Calculated properties

SnPb3O4 in I4mm, +2.4% biaxial strain in the (001) plane by SCAN => electron band mass 0.30 m0
In3GaP4 in P-43m, +2.4% biaxial strain in the (111) plane by PBE+D3(BJ)+SOC => electron band mass 0.04 m0